Computed values

Crystal  System  Functional  Remark  Zero-point correction to the activation barrier (from the adsorbed state) [eV]  Zero-point correction to the transition-state energy (relative to the separated reactants) [eV]  Zero-point correction to the adsorption energy before reaction [eV]  Zero-point correction to the reaction energy (from the separated reactants to the separated products) [eV]
α-cristobalite SiO2(101) at a hydroxyl coverage of 4.9 nm⁻² (one OH per silanol Si)  reaction Zn-O-H* + ZnEt2 → Zn-O-ZnEt* + C2H6 (next cycle's ligand exchange; following O-H* + ZnMe2 → O-ZnMe* + CH4 and then O-ZnMe* + H2O → O-Zn(OH)* + CH4; the grafted Zn is bonded to one O and one OH of the surface), 1.63 nm² surface cell  r²SCAN+rVV10  the reference surface relaxed to a lower form  -0.11  -0.08  0.03  0.03